DFT results

Calculations on antiperovskite Co3CuN with OFR2 yield a net magnetization of 0.9 μB per atom.
Calculations on trigonal Ca2YN2 in P-3m1, #164 with r2SCAN yield a calculated energy gap of 0.0 eV.
With Boltzmann equation in PET-MAD, on a structure that the potential relaxed and DFT didn't, we obtain for rhombohedral Sc2O3 in R-3c, #167 (temperature: 300) a relative coherence contribution to the lattice thermal conductivity at 300 K (BTE, machine-learned potential) of 4.00 %, a four-phonon scattering rate normalized to the total rate for heat-carrying phonons at 300 K (BTE with MLP force constants) of 4.0 %, a mean free path above which phonons carry half of the heat at 300 K (Boltzmann transport, machine-learned potential) of 43.7 nm, a κL along a at 300 K (MLIP, BTE) of 14.82 W/(m·K), a lattice thermal conductivity along the b axis at 300 K from the Boltzmann transport equation with a machine-learning potential of 14.82 W/(m·K) and a lattice thermal conductivity along the c axis at 300 K (BTE, MLIP) of 16.60 W/(m·K). Experimentally, Sc2O3 (Ia-3) has a thermal conductivity of 18 W/(m K) (single crystal, undoped).
With r2SCAN+rVV10, we obtain for CsDyBi2Se5 in Pnma (remark: 4f moments left out) a net magnetization of 0.0 μB per atom.